Calculated properties

[rev-vdW-DF2] elementary step Ti(C6H6)2* → Ti(C6H6)* + C6H6* on Ti5Si3(0001) with mixed Si/Ti termination: d_TS(Ti-C), breaking bond = 2.39 Å, magnitude of the imaginary vibrational wavenumber at the saddle point, slab kept rigid = 107 cm⁻¹, net Bader charge of the adsorbate at the transition state = -0.69 e, ΔZPE‡ (forward) = -0.07 eV